MS-B86bl run on tetragonal Mg4 Pt4 Rh4 Sc3 Ti1 in P-42m (remark: doubtful: it includes the strain energy of another functional's geometry) finished: ΔH_mix relative to MgScRhPt (P-42m) and MgTiRhPt (P-42m) = -3.663 meV atom⁻¹